DFT results

At the PET-OMat-S (machine-learned potential) level, orthorhombic Nb3W2Mo3 intermetallic (space group Immm, No. 71) (-2% biaxial strain in the (001) plane) shows an E_strain of 15.05 meV atom⁻¹ and a direction-averaged in-plane stress σip (positive for tension) of -7.484 GPa.

According to MS1, rhombohedral beryllium zinc sulfide Be2Zn5S7 (space group R3m, No. 160) (remark: doubtful: it includes the strain energy of another functional's geometry) has a ΔHf of -0.9 eV per atom.

According to DFT (PBEsol), tetragonal TiCo2Sn intermetallic (space group P4/mmm, No. 123) (+1% biaxial strain in the (001) plane) has a min. optical phonon freq. at Γ (imag. as negative) of 135.1 cm^-1.

At the r2SCAN meta-GGA level, 2H-copper(I) aluminate (space group P6_3/mmc, No. 194) (+0.5% biaxial strain in the (10-10) plane) shows an E_strain of 0.677 meV atom⁻¹ and a direction-averaged in-plane stress σip (positive for tension) of 2.496 GPa.

At the PET-OMAD-S (machine-learned potential) level, ε-Cu3Sn (space group Pmmn) (+2.4% uniaxial strain along [010]) shows an E_strain of 2.423 meV atom⁻¹ and a uniaxial stress (tension positive) of 2.090 GPa.

At the DFT (PBEsol) level, Hf2TiVO8 (space group Immm) shows a total magnetic moment per atom of 0.1 μB/atom.

According to r2SCAN meta-GGA, rhombohedral ruthenium molybdenum nitride RuMoN2 (space group R-3m, No. 166) (on the lattice of TiMoN2) has an avg. NN distance rNN of 2.135 Å and an average nearest-neighbor distance at the 6-coordinate Ru site of 2.129 Å.

At the PBEsol+DMFT level, cubic titanium tin oxide Ti3SnO (space group Pm-3m, No. 221) shows a calculated band gap of 0.0 eV.